{"compound": "FeNi₁₅Sb₄", "space_group": "P4/mmm", "method": "r2SCAN", "average volume per atom [A^3/atom]": 12.2}
{"compound": "GeSb₄Se₄", "space_group": "P3̄m1", "method": "r²SCAN+rVV10", "G [GPa]": 22, "tensile modulus [GPa]": 55}
{"compound": "In₆MoO₁₂", "space_group": "R3̄", "method": "r2SCAN", "high-frequency dielectric constant ε∞": 5.19, "lowest optical phonon frequency ω_opt(Γ) [cm⁻¹]": 68, "ω_max(Γ) with LO–TO splitting [cm⁻¹]": 783}
{"compound": "BaBeSiO₄", "space_group": "Cm", "method": "r2SCAN", "G [GPa]": 34, "tensile modulus [GPa]": 91}
{"compound": "TiCuIn", "space_group": "P6₃/mmc", "method": "r2SCAN", "average volume per atom [A^3/atom]": 16.7}
{"compound": "LaRhCu", "space_group": "Imma", "method": "r2SCAN", "net magnetization [Bohr magnetons per atom]": 0.00}
{"compound": "TlAl₃₁N₃₂", "space_group": "P4̄3m", "method": "r2SCAN", "E_f [eV/atom]": -1.52}
{"compound": "CaSmGa(201) slab", "space_group": "Pnma", "method": "r2SCAN", "work function [eV]": 2.97}
{"compound": "La₃MoO₆(112̄3) slab", "space_group": "R3̄", "method": "r²SCAN+U", "remark": "may be polar", "surface formation energy [J/m^2]": 1.05}
{"compound": "SrCu", "space_group": "P63/mmc", "method": "r2SCAN", "interlayer sliding barrier [meV/Å²]": 1.28, "interlayer slip barrier (harder-to-shear interface if there are two) [meV/Å²]": 1.28}
{"compound": "Ba3CdNb2O9", "space_group": "P-3m1", "system": "(10-12) surface", "method": "r2SCAN", "surface formation energy [J/m^2]": 1.01}
{"compound": "rock-salt NaCl", "method": "r²SCAN+rVV10", "net magnetization [Bohr magnetons per atom]": 0.00}
{"compound": "WIr₂(010) slab", "space_group": "Pnma", "method": "RPBE", "RPBE Ead(CO) [eV]": -1.839}
{"compound": "HfAl₂Ge(112) slab", "space_group": "I4̄m2", "system": "slab: large", "method": "r2SCAN", "r2SCAN-calculated fluorine adsorption energy ΔE_F [eV]": -2.246}
{"compound": "rhombohedral KNbO3", "space_group": "R3m", "system": "K vacancy", "method": "the study of a defect (r²SCAN, against HSE06's band edges)", "formation energy of the defect with the Fermi level at mid-gap, under growth conditions that favour it [eV]": 0.68}
{"compound": "Al₁₅VW₈O₄₈", "space_group": "P312", "method": "HSE06", "average volume per atom [A^3/atom]": 9.3}